{"compound": "ordered Ga0.6Al0.4P(100) surface", "space_group": "C2", "system": "t_film = 8.6 Å", "method": "DFT (PBEsol)", "valence band maximum below the vacuum level [eV]": 4.94}
{"compound": "Ge1 Mg1 Yb1(100) surface", "space_group": "Pnma", "system": "t_film = 3.6 Å", "method": "HSE06 hybrid DFT", "remark": "doubtful: this k-mesh is coarse for a metal", "valence band maximum below the vacuum level [eV]": 2.84}
{"compound": "Cl1 H1 Ni1 O1(010) surface", "space_group": "R3m", "system": "t_film = 8.1 Å", "method": "HISS", "valence band maximum below the vacuum level [eV]": 8.11}
{"compound": "Ag2 S1(001) surface", "space_group": "P2_12_12_1", "system": "t_film = 10.6 Å", "method": "PBEsol+D3", "valence band maximum below the vacuum level [eV]": 5.41}
{"compound": "K2 Pb1 Se4 Sn2(010) surface", "space_group": "C2/m", "system": "t_film = 8.3 Å", "method": "HSE06 hybrid DFT", "valence band maximum below the vacuum level [eV]": 4.27}
{"compound": "FeSb2O6", "system": "(100) film, about 9 Å thick, with S for the outermost O", "method": "DFT (PBEsol)", "valence band maximum below the vacuum level [eV]": 5.62}
{"compound": "Al3 As2 Ga1 Sb2(11-20) surface", "space_group": "P3m1", "system": "t_film = 10.4 Å", "method": "MS1", "valence band maximum below the vacuum level [eV]": 5.14}
{"compound": "ordered Cd0.2Zn0.8O(100) surface", "space_group": "I-4", "system": "t_film = 7.3 Å", "method": "r2SCAN meta-GGA", "valence band maximum below the vacuum level [eV]": 6.11}